## Y2ScGaN4 in #166
LDA results
elastic tensor component C13: 107.8 GPa
elastic tensor component C33: 380.7 GPa
elastic tensor component C44: 91.28 GPa